DFT results

Compound; Symmetry; Functional; Result
tetragonal KSrCu2F8; I-4; HSE06; calculated direct gap Eg^dir 1.86 eV
orthorhombic YbAuIn2; Cmcm; r²SCAN; "average Bader charge of Yb 1.38 e; average Bader charge of Au -1.38 e; average Bader charge of In 0.00 e"
hexagonal SrCa4InAl5; P-6m2; r²SCAN; "main component Vzz of the EFG tensor at Sr -2.96 ×10²¹ V/m²; strontium electric field gradient (EFG) asymmetry parameter 0.00; modulus of the strontium nuclear quadrupole coupling e²Qq/h 21.8 MHz; highest Sr NQR frequency 3.64 MHz; main component Vzz of the EFG tensor at In 5.44 ×10²¹ V/m²; indium electric field gradient (EFG) asymmetry parameter 0.00"
monoclinic MgNb4Se8; C2/m; HSE06; largest absolute integrated magnetization in any Nb atomic sphere 0.44 μB